Simulation summary

WN [Fm3̄m] was studied in HSE06 (remark: doubtful: it includes the strain energy of another functional's geometry), where its relative energy E_rel vs. the WC-type polymorph equals 467.4 meV atom⁻¹.